Calculated properties

Formula	System	Method	Remark	Result
amorphous SiO₂ film surface with an areal OH density of 4.1/nm²	reaction [C5H13O2Si]* + Ru(chd)(CO)3 → [C5H13O2Si]Ru(chd)(CO)2* + CO (Ru(chd)(CO)3 = tricarbonyl(1,3-cyclohexadiene)ruthenium) at a full inhibitor layer of trimethoxy(propyl)silane (bound by Si(nPr)(OMe)3 + H* → SiC5H13O2* + CH4O; 2.8 per nm²), 1.45 nm² slab cell, gas phase at 10 Pa	transition-state theory on ωB97M-V//r2SCAN+rVV10	not checked against measurements; an unconfirmed saddle; one patch of a glass that a learned potential made; the slab has a lower form; with estimated vibrations	Arrhenius activation energy of the surface reaction starting from the adsorbed state at 250 °C 1.78 eV; log10 of the forward rate constant from the adsorbed state (s⁻¹) at 250 °C -3.2; lg(k_rev/s⁻¹), T = 250 °C 7.3; log10 of the reaction probability per impingement at T = 250 °C -16.0
amorphous InGaZnO₄ quenched at 270 K/ps	O atom (of those within 4 Å) whose 1s level changes most at an O vacancy (charge +2)	r2SCAN with half a core hole	such values missed their lab check; a learned potential made the glass; some sites aren't minima in HSE06; some sites include a lasting rearrangement of the glass	O K-edge XAS centroid (528–548 eV, 1 eV broadening, calibrated to the measured ZnO peak, averaged over 16 sites) 538.83 eV; O K-edge absorption centroid (528–548 eV, 1 eV broadening, calibrated to the measured ZnO peak, minimum over 16 sites) 538.43 eV; highest of 16 site-resolved oxygen K-edge absorption centroids (taken from 528 to 548 eV, spectra broadened by 1 eV and calibrated to the experimental ZnO peak) 539.33 eV; 1σ spread of the O K-edge absorption centroid over 16 sites 0.26 eV; center of gravity of the O K-edge absorption between 528 and 548 eV, averaged over the 3 sites with 1 In and 2 Ga nearest neighbors (1 eV broadening, calibrated against the experimental ZnO peak) 538.89 eV; O K-edge XAS centroid (528–548 eV, 1 eV broadening, calibrated to the measured ZnO peak, averaged over the 4 O sites bonded to 1 In, 1 Ga and 2 Zn) 538.76 eV